DFT results

1. Zr3Ti [P63/mmc]: DFT-r2SCAN electrons per atom (filled shells, Zr 4d) 3.2, band centre from the Fermi level (filled shells, Zr 4d) -1.59 eV, electrons per atom (filled shells, Ti 3d) 2.7, band centre from the Fermi level (filled shells, Ti 3d) -1.31 eV